Computed values

Task: estimate the optB88-vdW//r2SCAN+rVV10 result for the reaction C3H3N2* + H* → imidazole at a full inhibitor layer of imidazole (bound by imidazole + OH* → C3H3N2* + H2O; 3.3 per nm²) on amorphous HfO2 with 6.7 OH per 100 Å² of surface (cell footprint 1.19 nm²) (remark: r2SCAN+rVV10 missed its lab check on layers' densities and losses; one patch of a glass that a learned potential made).
Answer: activation energy barrier 0.12 eV